First-principles data

Crystal & Space group & System & Theory & Remark & Result \\
\hline
amorphous Al2O3 surface at a coverage of 7.2 OH per nm² & - & Hf atom (bonded to 4 O, and to 3 O of the surface) of intact adsorbed Hf(OiPr)4, coverage 0.45 per nm² & PBEsol ΔSCF on r²SCAN+rVV10 geometries & not checked against measurements; one small patch, and a learned potential made the glass; the surface is metastable, as it has a lower form; less sure for a transition metal in a compound & core-level Hf 4f7/2 binding-energy shift (relative to Hf bonded to 4 O in gaseous Hf(OiPr)4) -0.05 eV \\
Ir(111)-(2×2) with 0.25 ML of O in fcc sites & - & Cl atom (bonded to 3 Ir of the surface) of reacted SOCl2 (split into ClOS (on Ir and O) and Cl (on Ir)), coverage 0.98 per nm² & PBEsol ΔSCF on r²SCAN+rVV10 geometries & other products may be lower & EB(Cl 2p3/2) (EF = 0, calibrated to one experimental line) 198.56 eV \\
shorted capacitor of polar (Pca21) Hf0.5Zr0.5O2 (001) on Ti-ended TiN(111) and under Pd(111) & - & 8 cation planes thick, ordered alloy, rock-salt TiN and fcc Pd strained to fit the film, abrupt single-domain model, polarization counted from cubic fluorite, at the bottom electrode & PBEsol with a finer k-mesh on r²SCAN+rVV10 geometries & the same calculation in r2SCAN+rVV10 missed its lab check; the top electrode is strained by up to 5.4%; includes any change in the interface's bonding & n-type SBH difference between polarization states (away from minus toward the electrode) 0.69 eV \\
elementary step SiH3CH3* → SiH2CH3* + H* on the Si termination of tetragonal MoSi2(112) at 8.1 nm⁻² Cl precoverage & - & 1.24 nm² cell & optB88-vdW//rev-vdW-DF2 & the same calculation in rev-vdW-DF2 missed its lab check on clean surfaces' barriers; the layer has a lower arrangement that the search missed; the surface itself rearranges; the layer rearranges into a higher form than its reference, and a lower one may exist; may include a further rebuilding of the surface & transition-state energy referenced to the vapour-phase reactant 1.40 eV \\
TiN(001)/a-SiO2/TiN(001) stack with 1.7 extra O atoms per nm² & - & Ti atom (bonded to 6 N at 1.98 to 2.37 Å; bonded to the added N; in the electrode's outer plane) at N on O's site (1.9 Å into the amorphous SiO2 from the electrode's outer plane) in a stack & LAK ΔSCF on r²SCAN geometries & atoms' shifts narrowly missed their lab check; one small model of the interface & Ti 2p3/2 core-electron binding energy (CEBE) from the Fermi level, with one-line calibration to experiment 455.26 eV; Ti 2p core-level shift relative to the mean binding energy inside the defect-free electrode 0.29 eV \\
amorphous indium-gallium oxide (3:1 In:Ga) & - & In atom (bonded to 6 O; 3.81 Å from the defect) at an O vacancy (charge +2; the missing O was bonded to 3 In and 1 Ga; nearest metals In at 2.0 Å, In at 2.0 Å, Ga at 2.2 Å, In at 2.6 Å and Ga at 3.7 Å) & r²SCAN & not checked against measurements; a learned potential made the glass; without the cell's charged background, about 0.2 eV higher per unit of positive charge; with the core hole its sign may differ & initial-state In 1s core-level shift (CLS) from the mean In binding energy in the defect-free film -0.06 eV; defect-induced initial-state shift in the In 1s binding energy of the same atom 0.15 eV \\
gas-phase ion-pair formation e⁻ + MnCp(C2Me2)(CO) → MnCp(CO)⁻ + MeC≡CMe⁺ + e⁻ & - & C2Me2: 2-butyne & ωB97M-V//ωB97X-D3(BJ) & not checked against measurements; a ground state's spin is unsure; spin-contaminated & thermodynamic threshold energy at 0 K 9.67 eV \\
zinc-blende ZnS & F-43m & vacancy of S next to interstitial H, charge -1, C2v symmetry, atom: the defect's H, with 2 Zn as neighbours & r²SCAN & the cell may be too small & on-site force constant along the stiffest axis (all other atoms fixed) 8.43 eV/Å²; on-site force constant along the intermediate principal axis (all other atoms fixed) 1.62 eV/Å²; on-site force constant along the softest direction (all other atoms fixed) 1.30 eV/Å²; harmonic zero-point energy difference (H minus D) 50 meV \\
Al-doped MgZnO2 (Pmc2₁), 6.25% Al_Mg, 1.3×10²¹ cm⁻³ & - & ordered alloy, periodic array of neutral dopants, at the undoped r2SCAN lattice, no spin-orbit coupling & HSE06 on r²SCAN geometries & this method missed its lab check & height of the Fermi level above the valence band top 4.790 eV; shift of the absorption edge to higher energy 0.960 eV; m*_opt (electrons) 0.476 m₀; bare plasma frequency ωp 1.96 eV \\
(111)-oriented silicon with hydrogen surface termination outside the reaction site & - & band of the Si-B stretch of BH3 bonded to Si (one mode per cell) at the reacting site after the step B2H6(g) → BH3* + BH3(g) (at two neighbouring top atoms (bare Si and bare Si)), 1.2 nm² cell & rev-vdW-DF2 & the product may have lower forms & mean length of the bonds involved in the stretch 2.036 Å \\
amorphous In-Zn oxide (In:Zn = 2:1) & - & O atom (neighbours In at 2.12 Å (which has 6 O), In at 2.14 Å (3 O), Zn at 2.15 Å (4 O), In at 2.20 Å (5 O); 2.47 Å from the defect) at an O vacancy with one H 3.6 Å away (charge 0; as H on metal; the missing O was bonded to 3 In; the metals nearest to the vacant site are In at 2.0 Å, In at 2.0 Å, In at 2.7 Å, In at 3.4 Å and In at 3.5 Å) & r²SCAN & not checked against measurements; a learned potential made the glass; it may ionize in a larger cell; this form is never the stable one in HSE06 & isotropic hyperfine interaction constant of the ¹⁷O nucleus -27.4 MHz; principal value of A(¹⁷O) with the smallest magnitude -20.2 MHz; principal value of A(¹⁷O) with the second-largest magnitude -20.3 MHz; ¹⁷O hyperfine tensor eigenvalue of greatest magnitude -41.5 MHz \\
amorphous In-Ga oxide (In:Ga = 1:5) & - & Ga atom (bonded to 4 O; 3.56 Å from the defect) at an O vacancy with one H 3.0 Å away (charge -1; as H on metal; the missing O was bonded to 3 Ga; the metals nearest to the vacant site are Ga at 1.4 Å, Ga at 1.7 Å, Ga at 2.2 Å, Ga at 3.5 Å and Ga at 3.5 Å) & r²SCAN & such values missed their lab check; a learned potential made the glass; metals trap two of the electrons, and in HSE06 such forms are almost never as stable as charge +1; includes a lasting rearrangement of the glass; the sign means little, as η is near 1 & ⁷¹Ga C_Q 13.5 MHz; asymmetry ηQ of the quadrupole coupling tensor 0.92 \\
SiMe3(NMe2) adsorbed on bare β-Si3N4(10-10) & - & coverage 0.76 per nm², intact & r²SCAN+rVV10 & not checked against measurements; a bond of the surface opens & electronic adsorption energy ΔE_ads, exothermic negative -3.07 eV \\
As dangling bond backed by one each of As, Ga and In, with an O atom added, near the interface of Al2O3 on As-terminated In0.5Ga0.5As(001) & - & 0.9 Å into the In0.5Ga0.5As from interface 1, the upper As-terminated (001) face of In0.5Ga0.5As against Al2O3 & HISS & one site in one model; the site was built around H, so may be tight; a lower structure may be missing; the passivant also bonds to other atoms; not checked against measurements & oxygen binding energy (positive when bound, relative to the free atom) for a charge-conserving reaction at q = +1 4.55 eV; oxygen binding energy (positive when bound, relative to the free atom) for a charge-conserving reaction at q = -1 5.44 eV; O binding energy relative to the gas-phase atom (positive when bound, EF midway between the VBM and CBM of In0.5Ga0.5As) 5.44 eV \\
cubic diamond (carbon) & - & Cd at a substitutional site, charge 0, spin 1, about C3v symmetry, nucleus: C with 3 C at 1.49 Å and 1 Cd at 1.89 Å, 3.15 Å from the atom with the most spin & DD-PBE0 on HSE06 geometries & - & isotropic HFCC for ¹³C -3.84 MHz; b(¹³C) (where A∥ = a + 2b) -0.67 MHz; Voronoi spin population of the atom 0.002 electrons \\
amorphous Ga2O3 (a-Ga2O3) & - & O atom (bonded to 3 Ga; 2.69 Å from the defect) (the higher in shift of 2 such) at an O vacancy (charge +2; the missing O was bonded to 3 Ga; nearest metals Ga at 1.9 Å, Ga at 2.4 Å, Ga at 2.7 Å, Ga at 3.0 Å and Ga at 3.2 Å) & r²SCAN & not checked against measurements; a learned potential made the glass; without the cell's charged background, about 0.2 eV higher per unit of positive charge; with the core hole its sign may differ & initial-state O 1s core-level shift (CLS) from the mean O binding energy in the defect-free film 0.63 eV; defect-induced initial-state shift in the O 1s binding energy of the same atom 0.32 eV \\